- NiSi2 in Fm-3m, Ga solute, element-rich limits at μi = μi(pure element) or where a vacancy formation energy reaches zero, other compounds neglected: RPBE on r2SCAN geometries (remark: not checked against measurements) equilibrium activation energy for diffusion by the interstitial mechanism, relative to its most stable site (Ni-rich limit) 5.46 eV, equilibrium activation energy for diffusion by the interstitial mechanism, relative to its most stable site (Si-rich limit) 4.99 eV
- Zr in P63/mmc, Li solute: r²SCAN (remark: this method missed its lab check) equilibrium Ea for interstitial diffusion, from the ground-state site 1.78 eV
- V2N in P-31m, dissolved Ir, rich limits set by the pure elements or spontaneous vacancies, ignoring other compounds: optB86b-vdW on r2SCAN geometries (remark: not checked against measurements) equilibrium activation energy for diffusion by the interstitial mechanism, relative to its most stable site (V-rich limit) 4.35 eV, equilibrium activation energy for diffusion by the interstitial mechanism, relative to its most stable site (N-rich limit) 6.00 eV
- TiSi in Pnma, dissolved Os, rich limits set by the pure elements or spontaneous vacancies, ignoring other compounds: optB86b-vdW on r2SCAN geometries (remark: not checked against measurements) equilibrium activation energy for diffusion by the interstitial mechanism, relative to its most stable site (Ti-rich limit) 5.29 eV, equilibrium activation energy for diffusion by the interstitial mechanism, relative to its most stable site (Si-rich limit) 4.92 eV
- MoC in P-6m2, dissolved Na, rich limits set by the pure elements or spontaneous vacancies, ignoring other compounds: r²SCAN (remark: not checked against measurements) equilibrium activation energy for diffusion by the interstitial mechanism, relative to its most stable site (Mo-rich limit) 5.56 eV, equilibrium activation energy for diffusion by the interstitial mechanism, relative to its most stable site (C-rich limit) 5.99 eV
- ZrN in Fm-3m, Nb solute, element-rich limits at μi = μi(pure element) or where a vacancy formation energy reaches zero, other compounds neglected: optB86b-vdW on r2SCAN geometries (remark: not checked against measurements) equilibrium activation energy for diffusion by the interstitial mechanism, relative to its most stable site (Zr-rich limit) 10.08 eV, equilibrium activation energy for diffusion by the interstitial mechanism, relative to its most stable site (N-rich limit) 12.90 eV
- WN in Pm-3m, dissolved Bi, rich limits set by the pure elements or spontaneous vacancies, ignoring other compounds: RPBE on r2SCAN geometries (remark: not checked against measurements; this route is in doubt) equilibrium activation energy for diffusion by the interstitial mechanism, relative to its most stable site (W-rich limit) 4.93 eV, equilibrium activation energy for diffusion by the interstitial mechanism, relative to its most stable site (N-rich limit) 5.40 eV
- MoN in Pnma, Cr solute, element-rich limits at μi = μi(pure element) or where a vacancy formation energy reaches zero, other compounds neglected: RPBE on r2SCAN geometries (remark: not checked against measurements; the perfect host can distort, which makes this less sure; this route is in doubt) equilibrium activation energy for diffusion by the interstitial mechanism, relative to its most stable site (Mo-rich limit) 7.55 eV, equilibrium activation energy for diffusion by the interstitial mechanism, relative to its most stable site (N-rich limit) 7.99 eV
- NbN in P-6m2, dissolved Sb, rich limits set by the pure elements or spontaneous vacancies, ignoring other compounds: PBEsol on r2SCAN geometries (remark: not checked against measurements; this route is in doubt) equilibrium activation energy for diffusion by the interstitial mechanism, relative to its most stable site (Nb-rich limit) 11.75 eV, equilibrium activation energy for diffusion by the interstitial mechanism, relative to its most stable site (N-rich limit) 14.41 eV
- TiB2 in P6/mmm, Ge solute, element-rich limits at μi = μi(pure element) or where a vacancy formation energy reaches zero, other compounds neglected: PBEsol on r2SCAN geometries (remark: not checked against measurements; may not be converged with the cell's size; this route is in doubt) equilibrium activation energy for diffusion by the interstitial mechanism, relative to its most stable site (Ti-rich limit) 10.49 eV, equilibrium activation energy for diffusion by the interstitial mechanism, relative to its most stable site (B-rich limit) 9.38 eV
- Nb in Im-3m, Pd solute: optB86b-vdW on r2SCAN geometries (remark: the same calculation in r2SCAN missed its lab check) equilibrium Ea for interstitial diffusion, from the ground-state site 3.73 eV